{"formula": "Li2IBr", "sg": "P4mm", "xc": "r2SCAN, of the electrons alone", "birefringence magnitude": 0.015, "refractive index": 1.753}
{"formula": "rutile SnO2", "sg": "P4_2/mnm, No. 136", "xc": "r2SCAN, of the electrons alone", "birefringence magnitude": 0.086, "refractive index": 2.022, "measured": "size of the birefringence 0.096 (cassiterite (tetragonal)), refractive index 2 (at 589 nm)"}
{"formula": "monoclinic TeSeO4", "sg": "P2_1, No. 4", "xc": "r2SCAN, of the electrons alone, at long wavelengths", "birefringence magnitude": 0.259, "refractive index": 2.217}
{"formula": "NaSbTe2", "sg": "R-3m", "xc": "r2SCAN, of the electrons alone, at long wavelengths", "birefringence magnitude": 1.357, "refractive index": 3.770}
{"formula": "rhombohedral LiNbWO6", "sg": "R3, No. 146", "xc": "HSE06, of the electrons alone, at long wavelengths", "birefringence magnitude": 0.089, "refractive index": 2.160}
{"formula": "Rb3Cd2Cl7", "sg": "I4/mmm", "xc": "r2SCAN, of the electrons alone, at long wavelengths", "birefringence magnitude": 0.017, "refractive index": 1.680}
{"formula": "ScTeCl", "sg": "P42/mmc", "xc": "r2SCAN, of the electrons alone, at long wavelengths", "birefringence magnitude": 0.667, "refractive index": 2.523}
{"formula": "orthorhombic Tl2BiIBr4", "sg": "Pnma, No. 62", "xc": "r2SCAN, of the electrons alone", "birefringence magnitude": 0.132, "refractive index": 2.391}
{"formula": "monoclinic PdSeO3", "sg": "C2/m, No. 12", "xc": "r2SCAN, of the electrons alone", "birefringence magnitude": 0.483, "refractive index": 2.244}
{"formula": "tetragonal Cs2NiI6", "sg": "I4/mmm, No. 139", "xc": "r2SCAN, of the electrons alone, at long wavelengths", "birefringence magnitude": 2.061, "refractive index": 3.159}
{"formula": "Sn2SBr2", "sg": "P-3m1", "xc": "r2SCAN, of the electrons alone, at long wavelengths", "birefringence magnitude": 0.647, "refractive index": 2.827}
{"formula": "BaCd2P2", "sg": "P-3m1", "xc": "r2SCAN, of the electrons alone, at long wavelengths", "birefringence magnitude": 0.144, "refractive index": 3.184}
{"formula": "cubic CsSnBr3", "sg": "Pm-3m", "xc": "r2SCAN, of the electrons alone", "birefringence magnitude": 0.000, "refractive index": 2.612}
{"formula": "Tl2HgSiTe4", "sg": "I-42m", "xc": "r2SCAN, of the electrons alone, at long wavelengths", "birefringence magnitude": 0.183, "refractive index": 3.480}
{"formula": "rhombohedral WTe2", "sg": "R3m, No. 160", "xc": "HSE06+D3, of the electrons alone, at long wavelengths", "birefringence magnitude": 0.932, "refractive index": 3.900}
{"formula": "CsRb2I6Br", "sg": "Cm", "xc": "r2SCAN, of the electrons alone, at long wavelengths", "birefringence magnitude": 0.799, "refractive index": 2.020}